Calculated properties

Pt(111)/wz-Al₀.₆₇Sc₀.₃₃N(0001)/Pt(111) heterostructure under short-circuit conditions, 8 cation planes thick, ordered alloy with zigzag chains of the rarer cation, fcc Pt strained to fit the film, abrupt single-domain model, polarized from bottom to top, with one N vacancy in the outermost layer at the top interface, one per 55 Å², neutral cell | r²SCAN+rVV10 (remark: not checked against measurements) | formation energy of a vacancy with respect to N₂ at 0 K, without correction 2.13 eV | ΔN_e (Bader, defect to bottom electrode's own atoms) 0.08 | ΔN_e (Bader, defect to top electrode's own atoms) 1.48
W(110)/wz-AlN(0001)/W(110) heterostructure under short-circuit conditions, 8 cation planes thick, bcc W strained to fit the film, abrupt single-domain model, polarized from bottom to top, with one N vacancy in the layer of cation plane 2 from the bottom, one per 42 Å², neutral cell | PBEsol on r²SCAN+rVV10 geometries (remark: not checked against measurements) | formation energy of a vacancy with respect to N₂ at 0 K, without correction 4.68 eV